DFT results

An ordered monolayer of the thiol C8H18S (R-SH → RS* + ½ H2, R = octyl) on bare Ru(10-10) (3.49 molecules per nm², 2 per cell) was studied in rev-vdW-DF2, where its number of gauche defects in the tails equals 0 per cell, its average number of bonds anchoring the adsorbate to the surface equals 2 per molecule and its average S–Ru bond length (molecule–surface) equals 2.35 angstrom.

Within rev-vdW-DF2, an ordered monolayer of the amine C4H11N (R-NH2 → RNH2*, R = butyl) on bare CoSi2(111), ending in a Si-Co-Si trilayer (4.1 molecules per nm², 2 per cell) (remark: not every molecule is bonded to the surface) is found to have a number of gauche defects in the tails of 0 per cell, an average number of bonds anchoring the adsorbate to the surface of 0.5 per molecule and an adsorbate nitrogen to surface silicon bond length of 1.96 angstrom.